Computed values

Q: What does rev-vdW-DF2 give for atomic Cl adsorbed on Mo(321) precovered with 23.4 B per nm² (1.11 nm² cell) (remark: the surface itself rearranges; the layer rearranges into a lower form than its reference)?
A: The shortest bond from adsorbate Cl to surface B is 1.76 Å.